Simulation summary

[r²SCAN on r²SCAN+rVV10 geometries] NH2- and NH-covered beta-phase Si3N4(0001) (6.0 and 6.0 per nm², respectively), surface N atom (bonded to 2 H and Si, and to Hf of the adsorbate; donating 2 H bonds to N; level with the adsorbate-free surface's top heavy atom) beside intact adsorbed HfI4, surface concentration Γ = 0.67 nm⁻²: ground-state QTAIM charge of N = -1.69 e, Bader charge on core-ionised N, counting the hole's positive charge = -1.49 e